Within r2SCAN, K$_{2}$Te$_{2}$O$_{5}$ (potassium pyrotellurite) (space group P2$_{1}$/c) is found to have a stiffness matrix element C$_{46}$ of -0.5 GPa.
Within r2SCAN+rVV10 shifted to the HSE06 gap, Tl2SrPuCl8 (space group P2/m) is found to have a principal refractive index at 589 nm (22° from a) of 1.97, a RI at 589 nm (23° from the c axis) of 2.00 and a n$_{b}$(589 nm) of 2.04.
Ti$_{7}$P$_{2}$S$_{2}$ (space group Imm2) was studied in r2SCAN, where its formation enthalpy equals -1.2 eV per atom.
Zr$_{6}$Ir$_{2}$N (space group P2$_{1}$/c) was studied in r2SCAN, where its ρλ along the worst axis equals 38.2 ×10⁻¹⁶ Ω m².